Formula & Symmetry & Case & Method & Remark & Equilibrium activation energy for diffusion by the Ti vacancy mechanism, relative to its most stable site (Ti-rich limit) [eV] & Activation energy for Ti-vacancy-mediated diffusion at equilibrium under N-rich conditions, referenced to the most stable site [eV] \\
\hline
Ti2N & P4_2/mnm, no. 136 & Cu in solid solution, element-rich limits at μi = μi(pure element) or where a vacancy formation energy reaches zero, other compounds neglected & RPBE on r2SCAN geometries & the same calculation in r2SCAN missed its lab check & 5.46 & 3.48 \\